compound  case  functional  remark  result
attack of aqueous F⁻ that breaks the Si–Si bond of the SiGe cluster model SiF₃-Si(SiH₃)₂GeH₃  3 further explicit waters, etchant at 1 mol/L, associative path  r2SCAN-D4/SMD//B3LYP-D4  this method missed its lab check; no saddle was found, so a constrained structure stands in for it  free energy of the Si–F bond-forming transition state TS1 relative to the isolated reactants at 25 °C 27.8 kJ/mol
Si–Si bond scission by HF₂⁻ in water for the silicon model cluster SiF₃–SiH₂SiH₃  3 further explicit waters, etchant at 1 mol/L, associative path  PBE0-D3(BJ)/SMD//B3LYP-D4  this method missed its lab check; no saddle was found, so a constrained structure stands in for it  free energy of the Si–F bond-forming transition state TS1 relative to the isolated reactants at 25 °C 32.5 kJ/mol
aqueous cleavage of the Ge-Ge bond of Ge(OH)-Ge at a corner of a ten-atom cage cut from germanium and capped with H, as on a (111) face (a cluster model of germanium) by water  3 further explicit waters, in pure water, associative path  ωB97M-V/SMD//B3LYP-D4  this method missed its lab check; in ωB97M-V/SMD it lies below a neighboring minimum, so is no barrier from that side  Gibbs free energy of the first transition state (Ge-O bond formation and 2 H transfers) relative to the separated reactants at 25 °C 132.8 kJ/mol; Gibbs energy ΔG of transition state 3 (hydrogen transfer step) with respect to infinitely separated reactants at 25 °C 132.4 kJ/mol; ΔG(isolated reactants → H-transfer TS4) at 25 °C 133.1 kJ/mol
Si–H bond cleavage in SiF₃-H by NH₂O⁻ in aqueous solution  3 further explicit waters, etchant at 1 mol/L, associative path  LC-ωPBE-D3(BJ)/SMD//B3LYP-D4  this method missed its lab check; no saddle was found, so a constrained structure stands in for it  free energy of the Si–O bond-forming transition state TS1 relative to the isolated reactants at 25 °C 39.5 kJ/mol